DFT results

formula, symmetry, system, functional, remark, result
free-standing β-Ga₂O₃ (100) slab (C2/m phase) with 6 cation layers, -, "hkl referred to a 12.2×3.0×5.8 Å cell, p(2×1) surface cell, clean surfaces, 2 Mg substituting Ga and 1 O vacancy per 35 Å², dopants in cation layer 2", r2SCAN on r2SCAN+rVV10 geometries, not checked against measurements, "solution energy (taking up rock-salt MgO and giving off β-Ga2O3) 0.861 eV per Mg; vacuum-level step change ΔΔE_vac (doped minus undoped, dopant side minus opposite side) -0.45 eV"
C on Ga's site with added H near the interface of Al2O3 on GaN(0001), -, "depth 3.3 Å in the GaN, Ga-polar (0001) face against Al₂O₃, interface 1", TASK, one site in one model; a metastable level in HSE06; the passivant doesn't stay bonded at the defect; the same calculation in HSE06 missed its lab check, thermodynamic charge-state transition energy (+2/+1) from the valence band top of GaN 1.86 eV; thermodynamic charge-state transition energy (+1/0) from the valence band top of GaN 1.85 eV
"NH₂/OH/NH-terminated a-Si₂N₂O (1.7, 3.4 and 3.4 groups/nm², respectively)", -, "etch step (*N)(*O)2SiF + HCl(g) → (*N)(*O)SiClF + *OH (HCl breaking the Si-O back bond), reacting Si with initial Si–F 1.59 Å, Si–O 1.62 and 1.62 Å and Si–N 1.70 Å, 1.62 Å bond cleaved, 1.18 nm² supercell", RPBE//r2SCAN+rVV10, "r2SCAN+rVV10 missed its lab check on barriers; its edge-sharing tetrahedra may be unusually reactive; one patch of a glass that a learned potential made; one site of one small amorphous model; the surface is metastable, as it has a lower form", "saddle-point energy relative to the separated-reactant asymptote 1.27 eV; Ea,rev 0.64 eV"
near-interface N_O plus H in an a-Al₂O₃/a-InGaZnO₄ stack, -, at a depth of 0.2 Å in amorphous InGaZnO₄ from interface 1, HSE06, one site in one model; the glass itself may hold the carrier; the passivant doesn't stay bonded at the defect; includes a wider rearrangement of the stack; an unsure charge correction; its depth differs with its charge; this method missed its lab check, (+6/+5) charge transition level above the VBM of amorphous InGaZnO₄ 1.87 eV
α-cristobalite SiO₂(101) with a single-silanol density of 4.9 nm⁻², -, "band of the C-H stretch of CH3 bonded to N (the lower in wavenumber of 2 such; 4 modes per cell) at the reacting site after the step O-SiMe3* + Sn(NMe2)4 → O-Sn(NMe2)3* + SiMe3(NMe2) (earlier: SiMe3(NMe2) binds at O-H and loses NMe2 as HNMe2), A_cell = 1.6 nm²", r2SCAN+rVV10, not checked against measurements; the product may have lower forms, IR band intensity per simulation cell (electric field along the surface normal) 130 km/mol
4H-SiC, P63mc, "C on Si's site next to F on C's site, 4H polytype, charge 0, spin 1/2, on the hexagonal site of Si and the quasi-cubic site of C, about Cs symmetry, nucleus: Si with 4 C at 1.87 to 2.00 Å, 3.22 Å from the atom with the most spin", r2SCAN on HSE06 geometries, -, net unpaired spin inside the atomic Voronoi polyhedron 0.042 electrons
a regular Al-O bond near the interface of Al2O3 on 4H-SiC(0001), -, "1.3 Å into the amorphous Al2O3 from interface 1, the Si face, (0001), of 4H-SiC against Al2O3, total charge 0, reaction: among the atoms of Al-O + HF, a step that breaks O-H and forms O-H", HISS, one path at one site in one model; a more direct path may be much lower; not checked against measurements, "Ea (forward) 1.13 eV; Ea,rev 0.74 eV"
In-Ga-O in the amorphous phase (In:Ga at. ratio 2:1), -, "O atom (bonded to 2 In and 2 Ga; 2.88 Å from the defect) at interstitial H (charge -1; as a hydroxyl; nearest metals Ga at 2.5 Å, In at 2.7 Å, In at 2.8 Å, In at 3.0 Å and In at 3.1 Å)", r2SCAN, "such values missed their lab check; a learned potential made the glass; it may ionize in a larger cell; metals trap two of the electrons, and in HSE06 such forms are almost never as stable as charge +1; includes a lasting rearrangement of the glass", nuclear quadrupole coupling constant C_Q of ¹⁷O 1.83 MHz; η (EFG) 0.74